{"compound": "KAu(SO4)2", "space_group": "C2/c", "system": "(010) surface plane, outermost layer 2 O, subsurface 2 O and 2 O", "method": "DFT-r2SCAN", "occupied surface-state energy relative to the VBM [eV]": 0.16, "tensile surface stress τ averaged over in-plane directions [N/m]": 0.2}
{"compound": "CuTi(PO4)2", "space_group": "P2_1/m", "system": "(011) surface plane, outermost layer a half layer of O, subsurface Cu, a half layer of O and P", "method": "DFT-r2SCAN", "occupied surface-state energy relative to the VBM [eV]": 0.32, "tensile surface stress τ averaged over in-plane directions [N/m]": -0.7}
{"compound": "ZnInON", "space_group": "Pmc2_1", "system": "(010) surface plane, outermost layer InO, subsurface ZnN", "method": "DFT-r2SCAN", "occupied surface-state energy relative to the VBM [eV]": 0.18, "tensile surface stress τ averaged over in-plane directions [N/m]": -0.7}
{"compound": "Sr2GeSe2S2", "space_group": "Ama2", "system": "(100) surface plane, outermost layer a half layer of Sr, subsurface Se", "method": "r2SCAN+rVV10", "occupied surface-state energy relative to the VBM [eV]": 0.17, "tensile surface stress τ averaged over in-plane directions [N/m]": 0.1}
{"compound": "SrO2", "space_group": "I4/mmm", "system": "(110) surface plane, outermost layer SrO2, subsurface SrO2", "method": "DFT-r2SCAN", "occupied surface-state energy relative to the VBM [eV]": 0.22, "tensile surface stress τ averaged over in-plane directions [N/m]": 1.7}
{"compound": "Bi2TiO5", "space_group": "Cmc2_1", "system": "(310) surface plane, outermost layer O, subsurface O", "method": "DFT-r2SCAN", "occupied surface-state energy relative to the VBM [eV]": 0.17, "tensile surface stress τ averaged over in-plane directions [N/m]": 0.0}
{"compound": "NiSO4", "space_group": "Cmcm", "system": "(110) surface plane, outermost layer a half layer of Ni, subsurface O", "method": "r2SCAN+U", "occupied surface-state energy relative to the VBM [eV]": 0.50, "depth of empty surface states below the conduction band minimum [eV]": 0.20, "tensile surface stress τ averaged over in-plane directions [N/m]": -2.4}
{"compound": "BaTa2O6", "space_group": "Pbam", "system": "(100) surface, ending in O over O and O", "method": "DFT-r2SCAN", "occupied surface-state energy relative to the VBM [eV]": 0.31, "tensile surface stress τ averaged over in-plane directions [N/m]": 2.3}
{"compound": "two-layer pseudowollastonite (CaSiO3)", "space_group": "C2/c", "system": "(110) surface plane, outermost layer a half layer of CaO2, subsurface O, CaSiO, O, O, CaSi and 2 O", "method": "DFT-r2SCAN", "occupied surface-state energy relative to the VBM [eV]": 0.76, "depth of empty surface states below the conduction band minimum [eV]": 0.57, "tensile surface stress τ averaged over in-plane directions [N/m]": 0.1}
{"compound": "HoCuS2", "space_group": "Pnma", "system": "(101) surface plane, outermost layer S, subsurface Cu", "method": "DFT-r2SCAN", "remark": "4f levels left out", "occupied surface-state energy relative to the VBM [eV]": 0.37, "depth of empty surface states below the conduction band minimum [eV]": 0.27, "tensile surface stress τ averaged over in-plane directions [N/m]": 0.1}
{"compound": "Y3VO7", "space_group": "C2221", "system": "(011) surface, ending in O over O, O and 3 O", "method": "DFT-r2SCAN", "occupied surface-state energy relative to the VBM [eV]": 0.16, "tensile surface stress τ averaged over in-plane directions [N/m]": 1.7}
{"compound": "ordered Sn0.5Ge0.5F3", "space_group": "Fm-3m", "system": "(100) surface plane, outermost layer F, subsurface SnGeF4", "method": "DFT-r2SCAN", "occupied surface-state energy relative to the VBM [eV]": 0.24, "tensile surface stress τ averaged over in-plane directions [N/m]": 0.8}
{"compound": "bridgmanite (MgSiO3)", "space_group": "Pnma", "system": "(001) surface, ending in 2 O over O", "method": "DFT-r2SCAN", "occupied surface-state energy relative to the VBM [eV]": 0.50, "depth of empty surface states below the conduction band minimum [eV]": 1.06, "tensile surface stress τ averaged over in-plane directions [N/m]": -5.9}
{"compound": "Mg2TaN3", "space_group": "Cmc21", "system": "(110) surface, ending in MgN over MgTaN", "method": "DFT-r2SCAN", "occupied surface-state energy relative to the VBM [eV]": 0.61, "depth of empty surface states below the conduction band minimum [eV]": 1.10, "tensile surface stress τ averaged over in-plane directions [N/m]": -1.2}
{"compound": "Sr2NdBiO6", "space_group": "P2_1/c", "system": "(010) surface plane, outermost layer O, subsurface O and SrO", "method": "DFT-r2SCAN", "remark": "4f levels left out", "occupied surface-state energy relative to the VBM [eV]": 0.66, "depth of empty surface states below the conduction band minimum [eV]": 0.27, "tensile surface stress τ averaged over in-plane directions [N/m]": 0.3}
{"compound": "La2HfO5", "space_group": "Pnma", "system": "(101) surface plane, outermost layer a half layer of O, subsurface Hf", "method": "DFT-r2SCAN", "occupied surface-state energy relative to the VBM [eV]": 0.86, "depth of empty surface states below the conduction band minimum [eV]": 0.35, "tensile surface stress τ averaged over in-plane directions [N/m]": 1.7}